PBEsol ΔSCF on r²SCAN geometries gives a Ti atom (bonded to 4 O at 1.75 to 2.09 Å and 2 N at 2.13 to 2.27 Å; bonded to the added O; 1.2 Å outside the electrode's outer plane) at interstitial O (2.5 Å into the monoclinic ZrO2(010) from the electrode's outer plane) in a stack of monoclinic ZrO2(010) slab contacted on both sides by TiN(001), with a surplus of 5.5 O atoms nm⁻² (remark: atoms' shifts narrowly missed their lab check; one small model of the interface; includes a wider rearrangement of the stack; atoms move off their sites) a Ti 2p BE shift vs. the same atom without the defect of 0.34 eV, a Ti 2p chemical shift due to initial-state effects, relative to the same atom in the defect-free system of -0.02 eV and a Ti 2p ΔBE, final-state part (with defect minus without, same atom) of 0.36 eV.

LAK ΔSCF on r²SCAN geometries predicts that a Ti atom (bonded to 3 N at 2.04 to 2.10 Å and 2 O at 2.12 to 2.19 Å; 3.8 Å from the defect's centre; in the electrode's outer plane that the polarization points towards) at Cl on O's site (1.6 Å into the orthorhombic Hf0.5Zr0.5O2 from the electrode's outer plane that the polarization points towards) in a stack of TiN(111)/o-Hf0.5Zr0.5O2/TiN(111) capacitor (remark: atoms' shifts narrowly missed their lab check; one small model of the interface; includes a wider rearrangement of the stack; atoms move off their sites; the stack's own moments are left out) has a Ti 2p BE shift vs. the same atom without the defect of -0.19 eV.

HSE06 ΔSCF on r²SCAN geometries gives a Ti–O defect pair (Ti_{Si}–O_{C}) in 4H-SiC (4H polytype, charge 0, on the C site with 4 Si at 1.88 to 1.90 Å and the Si site with 4 C at 1.88 to 1.89 Å, atom: Ti with 3 C at 2.00 to 2.24 Å and 1 O at 2.10 Å, part of the defect) (remark: such values missed their lab check, which had only other elements; the ground state's spin is unsure) a Ti 2p core-level shift with respect to Ti_Si in the 0 charge state of -0.60 eV.

PBEsol ΔSCF on r²SCAN geometries predicts that a Ti–Li defect pair (Ti_{Ga}–Li_{Ga}) in β-Ga2O3 (C2/m) (charge -1, on the Ga site with 6 O at 1.94 to 2.07 Å, atom: Ti with 6 O at 1.79 to 2.21 Å, part of the defect) (remark: such values missed their lab check, which had only other elements; less sure, as charge may have moved towards the hole) has a Ti 2p core-level shift with respect to Ti_Ga in the +1 charge state of -1.01 eV.

HSE06 ΔSCF on r²SCAN geometries gives Zn replacing Ti (Zn_{Ti}) in anatase TiO2 (I4_1/amd) (charge 0, atom: Ti with 6 O at 1.78 to 2.04 Å, 3.2 Å from the defect) (remark: such values missed their lab check, which had only other elements; metastable, as the same atoms form a lower defect) a Ti 2p core-level shift (CLS) referenced to the ideal bulk crystal of -0.36 eV.

r²SCAN ΔSCF predicts that a Ti atom (bonded to 5 N at 1.99 to 2.17 Å and 1 Cl at 2.69 Å; bonded to the added Cl; in the electrode's outer plane against the amorphous HfO2) at Cl on O's site (2.4 Å into the amorphous HfO2 from the electrode's outer plane) in a stack of TiN(001)/a-HfO2/a-SiO2/TiN(001) with 1.7 nm⁻² of excess O (remark: atoms' shifts narrowly missed their lab check; one small model of the interface; the stack has a lower, rebuilt form; includes a wider rearrangement of the stack) has a Ti 2p BE shift vs. the same atom without the defect of -0.33 eV.